Computed values

| Crystal | Functional | Length of the breaking Si-I bond in the transition state [Å] | Transition-state imaginary-mode wavenumber with immobile slab atoms, sign dropped [cm^-1] | net Bader charge on the adsorbate in the activated complex [e] | ZPE correction to the forward barrier [eV] |
|---|---|---|---|---|---|
| the reaction SiBr2I* → SiBr2* + I* on Si-terminated C54-TiSi2(111) | rev-vdW-DF2 | 3.21 | 34 | -0.58 | -0.01 |